{"compound": "In5P3As2", "space_group": "C2", "method": "SevenNet-l3i5+D3(BJ) (machine-learned potential)", "remark": "without LO-TO splitting", "highest optical phonon frequency at Γ [cm⁻¹]": 325}
{"compound": "Au-Zn-In compound Au2Zn2In", "space_group": "I4/mmm", "method": "PBEsol", "remark": "without LO-TO splitting", "highest optical phonon frequency at Γ [cm⁻¹]": 193}
{"compound": "Ag3Cu7", "space_group": "P4mm", "method": "PBEsol", "remark": "without LO-TO splitting", "highest optical phonon frequency at Γ [cm⁻¹]": 251}
{"compound": "CaMnF6", "space_group": "C2/m", "method": "PBEsol", "remark": "without LO-TO splitting", "highest optical phonon frequency at Γ [cm⁻¹]": 635}
{"compound": "La-Y-Sn compound La4YSn3", "space_group": "I4/mcm", "method": "PBEsol", "remark": "without LO-TO splitting", "highest optical phonon frequency at Γ [cm⁻¹]": 183}
{"compound": "magnesium mercury sulfide MgHgS2", "space_group": "Pmc2_1", "method": "PBEsol", "remark": "without LO-TO splitting", "highest optical phonon frequency at Γ [cm⁻¹]": 348}
{"compound": "Hf-Au compound Hf2Au3", "space_group": "I4/mmm", "method": "PBEsol", "remark": "without LO-TO splitting", "highest optical phonon frequency at Γ [cm⁻¹]": 144}
{"compound": "Mg-Pt-Pd compound MgPtPd4", "space_group": "Cmmm", "method": "PBEsol", "remark": "without LO-TO splitting", "highest optical phonon frequency at Γ [cm⁻¹]": 280}
{"compound": "La-Pd-Zn compound La2Pd6Zn", "space_group": "P-3m1", "method": "PBEsol", "remark": "without LO-TO splitting", "highest optical phonon frequency at Γ [cm⁻¹]": 269}
{"compound": "Ga2GeTe", "space_group": "I-42d", "method": "PBEsol", "remark": "without LO-TO splitting", "highest optical phonon frequency at Γ [cm⁻¹]": 287}
{"compound": "Ta5Rh", "space_group": "Cmmm", "method": "PET-MAD-S 1.6 (machine-learned potential)", "remark": "without LO-TO splitting", "highest optical phonon frequency at Γ [cm⁻¹]": 169}
{"compound": "Rh-Sn compound RhSn4", "space_group": "P4/nbm", "method": "PBEsol", "remark": "without LO-TO splitting", "highest optical phonon frequency at Γ [cm⁻¹]": 177}
{"compound": "Fe-Co compound FeCo3", "space_group": "I4/mmm", "method": "MEAM (force field)", "remark": "without LO-TO splitting", "highest optical phonon frequency at Γ [cm⁻¹]": 286}
{"compound": "Ti-Mo-Pt compound Ti3MoPt", "space_group": "Cmcm", "method": "PBEsol", "remark": "without LO-TO splitting", "highest optical phonon frequency at Γ [cm⁻¹]": 318}
{"compound": "Mg-Rh-In compound Mg2Rh3In", "space_group": "P4/mmm", "method": "PBEsol", "remark": "without LO-TO splitting", "highest optical phonon frequency at Γ [cm⁻¹]": 323}
{"compound": "Sc2TeS", "space_group": "R3m", "method": "PET-OMAD-S (machine-learned potential)", "remark": "without LO-TO splitting", "highest optical phonon frequency at Γ [cm⁻¹]": 335}
{"compound": "Hf-Rh-Pd-Al compound Hf3Rh2PdAl3", "space_group": "P-62m", "method": "PET-OMat-S (machine-learned potential)", "remark": "without LO-TO splitting", "highest optical phonon frequency at Γ [cm⁻¹]": 316}
{"compound": "Sc2Fe2CSn2", "space_group": "C2/m", "method": "PET-OMat-S (machine-learned potential)", "remark": "without LO-TO splitting", "highest optical phonon frequency at Γ [cm⁻¹]": 734}
{"compound": "La3GeS2", "space_group": "Immm", "method": "PBEsol", "remark": "without LO-TO splitting", "highest optical phonon frequency at Γ [cm⁻¹]": 234}
{"compound": "CoAl5", "space_group": "P-3m1", "method": "MACE-MPA-0 (machine-learned potential)", "remark": "without LO-TO splitting", "highest optical phonon frequency at Γ [cm⁻¹]": 277}
{"compound": "MgY4Te5", "space_group": "I4/m", "method": "PBEsol", "remark": "without LO-TO splitting", "highest optical phonon frequency at Γ [cm⁻¹]": 212}
{"compound": "Pd-Ni compound PdNi3", "space_group": "R-3m", "method": "MEAM (force field)", "remark": "without LO-TO splitting", "highest optical phonon frequency at Γ [cm⁻¹]": 286}
{"compound": "Ba-Ir-Pd-Ga compound BaIr2PdGa4", "space_group": "R-3m", "method": "PBEsol", "remark": "without LO-TO splitting", "highest optical phonon frequency at Γ [cm⁻¹]": 215}
{"compound": "Fe-Co-Pt-Ni compound FeCo2Pt5Ni2", "space_group": "P4/mmm", "method": "SevenNet-l3i5 (machine-learned potential)", "remark": "without LO-TO splitting", "highest optical phonon frequency at Γ [cm⁻¹]": 279}
{"compound": "ZrSnS4", "space_group": "Cm", "method": "rVV10", "remark": "without LO-TO splitting", "highest optical phonon frequency at Γ [cm⁻¹]": 326}
{"compound": "tin platinum sulfide Sn2PtS6", "space_group": "R-3", "method": "PET-OMat-S+D3(BJ) (machine-learned potential)", "remark": "doubtful: it relaxed to a cell whose proportions differ from the given one's by over 8%; without LO-TO splitting", "highest optical phonon frequency at Γ [cm⁻¹]": 332}
{"compound": "Ru3GeSi2", "space_group": "P4/mmm", "method": "PBEsol", "remark": "without LO-TO splitting", "highest optical phonon frequency at Γ [cm⁻¹]": 444}
{"compound": "IrIn5", "space_group": "I4/mcm", "method": "PET-OMat-S (machine-learned potential)", "remark": "without LO-TO splitting", "highest optical phonon frequency at Γ [cm⁻¹]": 200}
{"compound": "cesium rubidium cadmium phosphide CsRbCd2P2", "space_group": "P-3m1", "method": "PBEsol", "remark": "without LO-TO splitting", "highest optical phonon frequency at Γ [cm⁻¹]": 271}
{"compound": "AlGa2N2As", "space_group": "Imm2", "method": "MACE-MPA-0 (machine-learned potential)", "remark": "doubtful: it relaxed to a cell whose proportions differ from the given one's by over 8%; without LO-TO splitting", "highest optical phonon frequency at Γ [cm⁻¹]": 536}
{"compound": "Sc-Hf-Zr compound ScHf2Zr4", "space_group": "R-3m", "method": "PET-OMAD-S (machine-learned potential)", "remark": "without LO-TO splitting", "highest optical phonon frequency at Γ [cm⁻¹]": 158}
{"compound": "CoPt4Ni", "space_group": "P4/mmm", "method": "PBEsol", "remark": "without LO-TO splitting", "highest optical phonon frequency at Γ [cm⁻¹]": 252}